tetragonal BaSrCa2Pt [P4/mmm] by PBEsol (remark: without LO-TO splitting) => ω_max(Γ) 194 1/cm
hexagonal SrHgO2 [P6_3/mmc], in the CaHgO2 lattice by r2SCAN (remark: without LO-TO splitting) => ω_max(Γ) 816 1/cm
cubic HfTi3CN3 [Pm-3m] by PBEsol (remark: without LO-TO splitting) => ω_max(Γ) 622 1/cm
D019 WCo3 [P6_3/mmc], (0001) in-plane biaxial strain of -3% by PET-OMat-S (machine-learned potential) (remark: without LO-TO splitting) => ω_max(Γ) 337 1/cm